DFT results

With one-shot HSE06 on r2SCAN+rVV10 orbitals and geometries, we obtain for a free-standing (101) film of 8 cation layers cut from non-polar orthorhombic (Pbcn) ZrO2 (indexed on a 5.0 × 5.6 × 5.2 Å cell, bare) (remark: not checked against measurements) a ΔE_bulk of the parent phase relative to the m-phase (P21/c) of 108.6 meV per cation.